Simulation summary

Calculations on N on O's site near the interface of SiO2 on the polar faces of GaN (1.2 Å into the amorphous SiO2 from interface 2, the N face, (000-1), of GaN against SiO2, at a site bonded to 2 Si) with HISS (remark: one site in one model; includes a wider rearrangement of the stack; not converged with the cell's size; the same calculation in HSE06 missed its lab check) yield a trap energy E_T − E_V for the +2/+1 transition, with respect to the GaN valence band of 0.72 eV and a trap energy E_T − E_V for the +1/-1 transition, with respect to the GaN valence band of 2.50 eV.
Calculations on V_Ga near the interface of pseudomorphic Al0.5Ga0.5N on GaN(0001) (3.5 Å from interface 2 into the Al0.5Ga0.5N facing the N-polar (000-1) face of GaN, bonded to 4 N) with r2SCAN (remark: one site in one model; the same calculation in HSE06 missed its lab check) yield a trap energy E_T − E_V for the 0/-1 transition, with respect to the GaN valence band of 0.76 eV, a trap energy E_T − E_V for the -1/-2 transition, with respect to the GaN valence band of 1.20 eV and a trap energy E_T − E_V for the -2/-3 transition, with respect to the GaN valence band of 1.54 eV.
With TASK, we obtain for an N dangling bond backed by two Si in which Se replaces the N, close to the interface of Si3N4 and the polar faces of GaN (depth 5.4 Å in a-Si3N4 from interface 1 with the Ga face (0001) of GaN) (remark: one site in one model; a metastable level in HSE06; the same calculation in HSE06 missed its lab check) a trap energy E_T − E_V for the +1/0 transition, with respect to the GaN valence band of 0.60 eV.
Calculations on an H interstitial near the Al2SiO5/GaN(0001) interface (z = 0.3 Å into the GaN from interface 2, GaN N face (000-1) against Al2SiO5, coordination 1 N (q = +1) and 1 Si (q = -1)) with HSE06 (remark: one site in one model; a metastable level; the H stays a proton, with its electrons on the stack's own atoms; this method missed its lab check) yield a trap energy E_T − E_V for the 0/-1 transition, with respect to the GaN valence band of 2.40 eV, a trap depth below the GaN conduction band edge, 0/-1 transition of 0.81 eV, an ε(0/-1) − E_VBM, a-Al2SiO5 of 3.35 eV and a CTL (0/-1) depth below the a-Al2SiO5 CBM of 2.36 eV.
Calculations on Zn-on-Ga substitution close to the Al2O3/GaN(0001) heterointerface (depth 3.4 Å in the GaN, Ga-polar (0001) face against Al2O3, interface 1) with HSE06 (remark: one site in one model; this method missed its lab check) yield a trap energy E_T − E_V for the 0/-1 transition, with respect to the GaN valence band of 0.35 eV.
With HISS, we obtain for V_Ga near the interface of pseudomorphic Al0.25Ga0.75N on GaN(0001) (1.0 Å from interface 2 into the Al0.25Ga0.75N facing the N-polar (000-1) face of GaN, bonded to 4 N) (remark: one site in one model; a metastable level in HSE06; a broken-symmetry spin state; the same calculation in HSE06 missed its lab check) a trap energy E_T − E_V for the +1/0 transition, with respect to the GaN valence band of 1.39 eV.
Calculations on a gallium vacancy near the interface of HfO2 with the (0001) surface of GaN (6.1 Å into the GaN from interface 1 (Ga-face (0001) GaN against HfO2), site bonded to 4 N) with HSE06 (remark: one site in one model; a metastable level; the defect moves or rebonds away from this site; a broken-symmetry spin state; this method missed its lab check) yield a trap energy E_T − E_V for the +2/+1 transition, with respect to the GaN valence band of 1.34 eV, a trap depth below the GaN conduction band edge, +2/+1 transition of 1.87 eV, an ε(+2/+1) − E_VBM, a-HfO2 of 2.46 eV and a CTL (+2/+1) depth below the a-HfO2 CBM of 3.09 eV.